With ωB97X-D3(BJ), we obtain for gaseous LuBr3⁺ (doublet, cation of: lutetium tribromide) a shortest central atom–ligand distance d(Lu–Br) of 2.451 Å, a longest Lu–Br distance from the central atom to a ligand of 2.577 Å, a smallest angle between two Lu–Br bonds at the same Lu atom of 69 degrees and a largest Br–Lu–Br bond angle of 117 degrees.